DFT results

* amorphous InGaZnO4, Zn atom (bonded to 5 O at 2.04 to 2.20 Å), defect-free, quenched sample 5: r²SCAN with semicore states (remark: such values missed their lab check; a learned potential made the glass) quadrupole coupling C_Q of ⁶⁷Zn 11.0 MHz
* gaseous Ru(iPrCp), name: (isopropylcyclopentadienyl)ruthenium: PBE0-D3(BJ)//ωB97X-D3(BJ) electronic energy of the quartet relative to the doublet 0.31 eV
* single Rh adatom on β-Si3N4(0001) with 6.0 Si-H and 6.0 NH per nm², including any reaction with the surface: DFT (PBEsol) (remark: the same calculation in r2SCAN+rVV10 missed its lab check; it reacts with the surface, and a lower structure may well be missing) binding energy against the free atom (positive if bound) 3.75 eV
* (La, Ta) co-doped monoclinic HfO2 (P21/c) with 3.12% La and 3.12% Ta on the cation sites, stress-free, one quasi-random Hf30LaTaO64 cell: r²SCAN+rVV10 effective coordination number of O 3.4, mean bond length of O 2.128 Å
* TiSi (No. 62), H interstitial: r²SCAN + defect scattering theory (remark: not checked against measurements; only the initial slope, as a whole at.% may add far less; may not be converged with the cell's size) residual resistivity in the dilute limit (averaged over directions) 4.99 μΩ cm per at.%, residual resistivity in the dilute limit (along a) 5.24 μΩ cm per at.%, residual resistivity in the dilute limit (along b) 4.82 μΩ cm per at.%, residual resistivity in the dilute limit (along c) 4.91 μΩ cm per at.%
* gaseous [Sc(vinyl)3]2: PBE0-D3(BJ) dipole moment 0.63 D, HOMO energy -6.45 eV, calculated HOMO-LUMO gap 4.71 eV, zero-point energy 648.6 kJ/mol, standard entropy at 298 K 611 J/(mol K), harmonic wavenumber of the strongest infrared band 544 cm-1
* second intermediate in the aqueous cleavage of the Si-N bond of SiH2(NH2)-NHSiH3 (a cluster model of hydrogen-rich nitride or polysilazane) by HF2⁻, 3 further explicit waters, etchant at 1 mol/L, associative path; at this point: adduct: ωB97M-V/SMD//B3LYP-D4 Si-N Wiberg bond order (bond to the leaving group) 0.60, intrinsic atomic orbital charge on the central Si 1.35 e, intrinsic atomic orbital charge on the leaving N -1.15 e
* SiO2(101) surface (α-cristobalite) bearing 4.9 OH/nm² as single silanols, reaction O-MoCl4* + HCOOH → O-MoCl3(O2CH)* + HCl (co-reactant's ligand exchange; following O-H* + MoCl5 → O-MoCl4* + HCl; the grafted Mo is bonded to one O of the surface), 1.63 nm² cell: transition-state theory on rev-vdW-DF2//r²SCAN+rVV10 (remark: r2SCAN+rVV10 missed its lab check on barriers; a lower path may exist) log10 of the rate constant of crossing the barrier in s⁻¹ (from the adsorbed state, 300 °C) 7.1, log10 of the rate constant of crossing the barrier in s⁻¹ (from the adsorbed state, 400 °C) 8.0
* gas-phase dissociative ionization e⁻ + ZrCl3(NEt2) → ZrCl3⁺ + NEt2 + 2 e⁻: PBE0-D3(BJ)//ωB97X-D3(BJ) (remark: not checked against measurements) thermochemical threshold energy at 0 K 11.59 eV
* one O atom on free-standing pristine graphene, at the transition state for passing through: r²SCAN+rVV10 (remark: bonds of the sheet break open) distance from the sheet's mid-plane 0.00 Å, Bader charge of O -1.38 e, magnetic moment in the PAW sphere of O 0.00 μB, shortest distance from the guest O to the sheet's C 1.25 Å, largest displacement of an atom of the sheet 0.73 Å, deformation energy of the sheet 7.97 eV
* gas-phase dissociative ionization e⁻ + WO2(OMe)2 → WO2(OMe) + OCH3⁺ (rearranged) + 2 e⁻: PBE0-D3(BJ)//ωB97X-D3(BJ) (remark: not checked against measurements) thermochemical threshold energy at 0 K 11.85 eV
* isolated system of one neutral lithium atom and one neutral argon atom, lowest electronic state found, classical scattering by the repulsive part of the potential, by centre-of-mass energy: scalar-relativistic PBE0 (remark: not checked against measurements) momentum-transfer cross section (at 100 eV) 1.68 Å², momentum-transfer cross section (at 300 eV) 0.737 Å², momentum-transfer cross section (at 1000 eV) 0.273 Å², momentum-transfer cross section (at 3000 eV) 0.0870 Å²
* monoclinic HfO2(010) sandwiched between TiN(001) electrodes with an excess of 3.7 O atoms/nm², Ti atom (bonded to 5 N at 2.00 to 2.19 Å and 1 F at 2.21 Å; bonded to the added F; in the electrode's outer plane) at F on O's site (2.0 Å into the monoclinic HfO2(010) from the electrode's outer plane) in a stack: r²SCAN ΔSCF (remark: atoms' shifts narrowly missed their lab check; one small model of the interface) core-level Ti 2p binding-energy shift (relative to the same atom without the defect) -0.41 eV
* hexagonal La2O3 (P-3m1), interstitial H next to interstitial O, charge 0, spin 1/2, about Cs symmetry, nucleus: H with 1 O at 1.00 Å and 3 La at 2.70 to 2.81 Å, part of the defect, 3.08 Å from the atom with the most spin: DD-PBE0 on HSE06 geometries (remark: this charge is never the stable one) isotropic ¹H hyperfine coupling a -8.81 MHz, axial ¹H hyperfine coupling b (A∥ = a + 2b) 14.0 MHz, net spin on the atom (in its Voronoi cell) 0.013 electrons
* gaseous Ir(thd)(CO)2⁻, doublet, anion of: dicarbonyl(2,2,6,6-tetramethyl-3,5-heptanedionato)iridium: ωB97X-D3(BJ) zero-point energy 8.125 eV
* h-BN (No. 194), Si interstitial: r²SCAN+rVV10 with HSE06 band edges (remark: a lower state may be missing; the host's gap may be too narrow) transition level above valence band (+1/0) 2.58 eV, transition level below conduction band (+1/0) 2.93 eV, transition level above valence band (0/-1) 4.00 eV, transition level below conduction band (0/-1) 1.51 eV, transition level above valence band (-1/-2) 4.86 eV, transition level below conduction band (-1/-2) 0.66 eV
* the gas-phase reaction MoF → Mo + F: a collision-limit estimate on CCSD(T)//PBE0-D3(BJ) (remark: not checked against measurements) log10 of an upper bound on the high-pressure rate constant in s⁻¹ (200 °C) -35.8, log10 of an upper bound on the high-pressure rate constant in s⁻¹ (300 °C) -27.0, log10 of an upper bound on the high-pressure rate constant in s⁻¹ (400 °C) -20.8
* Pd_3/NH-TiN(111) (full NH layer on the next N sites), lowest flat-lying form: r²SCAN+rVV10 (remark: a lower flat form between the capping groups may have been missed; an idealized termination) shortest Pd-Pd distance within the cluster 2.52 Å, shortest distance to a surface H atom 1.93 Å, net Bader charge on the cluster -0.36 e, net Hirshfeld spin moment on the cluster 1.2 μB, adhesion energy against the free cluster frozen in this shape (positive if bound) 2.00 eV
* H adatom on hcp Ru(11-20), one per simulation cell, 80 Å² surface cell: r²SCAN + Boltzmann transport (remark: this method missed its lab check) diffuseness 1 - p of electron scattering (share of drift momentum lost, 0 if specular) 0.683, added resistivity times thickness per surface of a thick film (averaged over current directions) 5.26 μΩ cm nm, added resistivity times thickness per surface of a thick film (current along [0001]) 2.77 μΩ cm nm, added resistivity times thickness per surface of a thick film (current along [1-100]) 7.75 μΩ cm nm, diffuse-scattering cross-section per defect 4.4 Å², rise in resistivity times thickness over the clean surface's, scaled to one defect per nm² 0.34 μΩ cm nm
* amorphous indium-zinc oxide (5:1 In:Zn), O atom (neighbours In at 2.05 Å (which has 5 O), In at 2.11 Å (6 O), In at 2.12 Å (6 O)), defect-free, quenched sample 1: r²SCAN ΔSCF (remark: not checked against measurements; a learned potential made the glass) core-level O 1s binding-energy shift (relative to its element's mean in the defect-free film) -0.09 eV
* aqueous [NbO(C4H4O6)(OH)2]⁻, octahedral, singlet, ligand bound by 1 alcohol OH and 2 carboxyl O, protonated at alcohol O and coordinated alcohol O; ligand, in any protonation state: L-tartrate: ωB97M-V/SMD//B3LYP-D4 with 12 explicit outer waters total intrinsic atomic orbital charge on the outer waters -0.11 e
* gaseous WHCp2: ωB97M-V//ωB97X-D3(BJ) ground-state spin multiplicity 2
* gaseous H2O, name: water: B2GP-PLYP-D3(BJ)//ωB97X-D3(BJ) vertical ionization energy 12.65 eV
* RuAl (Pm-3m), free-standing 0.57 nm diameter [111] nanowire, 10 atoms per repeat, as Al5Ru5: RPBE on rescaled r²SCAN geometries (remark: not checked against measurements) excess energy over the bulk crystal (0 K) 1.398 eV/atom, excess energy per nominal surface area (0 K) 2.35 J/m²